Computed values

crystal	symmetry	method	rigidity modulus [GPa]	elastic modulus [GPa]
orthorhombic SrSmInSeS3	Pnma	r2SCAN+rVV10	16	43
tetragonal InGaTeO6	P42nm	r2SCAN+rVV10	91	238
Sr2PdO3	Pmm2	r2SCAN+rVV10	56	144
rhombohedral Bi6TeO12	R-3	r2SCAN+rVV10	25	68
tetragonal LaInTe	P4/nmm	r2SCAN+rVV10	23	61
NaWO3	Pnma	r2SCAN	99	241
triclinic GdAg24Rh7F48	P-1	r2SCAN	9	26
rhombohedral TlPF6	R-3	r2SCAN+rVV10	9	24
BaCu2SnS4	P3121	r2SCAN	28	72
rhombohedral ordered AlSb0.5As0.5	R3m	r2SCAN+rVV10	37	94
orthorhombic Mg9Te2Se5S2	Pmn21	r2SCAN	17	46
triclinic SrZnMn(PO4)2	P-1	r2SCAN+U	39	102
orthorhombic PtAg2	Immm	r2SCAN+rVV10	47	128
AsS3	I213	r2SCAN+rVV10	9	23
tetragonal Sc3V7C8	I4/m	r2SCAN	152	369
monoclinic MgCdBe2S4	P21	r2SCAN	35	91
Zn5O4F2	Cm	r2SCAN	18	49
ErMgNi	P-62m	r2SCAN	19	53
rhombohedral CoRhO3	R3c	r2SCAN+U	83	218
trigonal CsCu5O3	P-3m1	r2SCAN+U+rVV10	4	13
rhombohedral KTi3C2O2	R-3m	r2SCAN	125	305
orthorhombic Sc3SiB6	Imma	r2SCAN	166	379
T2-MgAl2C2	-	r2SCAN	101	245
tetragonal RbCdAs	P4/nmm	r2SCAN+rVV10	16	40
LiB4	P2/m	r2SCAN	90	221
hexagonal Sc3Zr2ZnSb3	P63/mcm	r2SCAN+rVV10	55	139
hexagonal BaW6N9	P-62m	r2SCAN	92	235
cubic Ti3TaN4	Pm-3m	r2SCAN	195	485
cubic Mn4SnSe8	F-43m	r2SCAN	17	45
Ra6AgS5	P-3m1	r2SCAN+rVV10	18	47
rhombohedral CuIn31P31At	R3m	r2SCAN+rVV10	32	84
cubic BeTe	F-43m	r2SCAN+rVV10	43	104